DFT results

Compound & Space group & Case & Functional & Result \\
\hline
ZnGaNO & #29 & - & r²SCAN & lowest q = 0 optical phonon frequency ν_opt (minus sign if imaginary) 109.7 1/cm; direction-averaged optical dielectric constant 4.840; directionally averaged long-wavelength refractive index 2.200 \\
Cd4SSe3 & Pm & - & HSE06 & lowest q = 0 optical phonon frequency ν_opt (minus sign if imaginary) 37.45 1/cm \\
AuZn5 & #189 & - & vdW-DF-C09 & lowest q = 0 optical phonon frequency ν_opt (minus sign if imaginary) 118.0 1/cm \\
La4Pd2Zn2BC & #139 & - & r²SCAN & lowest q = 0 optical phonon frequency ν_opt (minus sign if imaginary) 10.71 1/cm \\
Be2ZnSe3 & #9 & (001)-plane biaxial strain: +3.6%, cell clamped out of plane & PBEsol & lowest q = 0 optical phonon frequency ν_opt (minus sign if imaginary) 74.90 1/cm; direction-averaged optical dielectric constant 6.514; directionally averaged long-wavelength refractive index 2.552 \\
InTiGa2 & #123 & - & LDA & lowest q = 0 optical phonon frequency ν_opt (minus sign if imaginary) 112.1 1/cm \\
Sr2PtO4 & #65 & - & PBEsol & lowest q = 0 optical phonon frequency ν_opt (minus sign if imaginary) 85.22 1/cm \\
Fe2Si & P-3m1 & - & CHGNet 0.3.0 (machine-learned potential) & lowest q = 0 optical phonon frequency ν_opt (minus sign if imaginary) 60.37 1/cm \\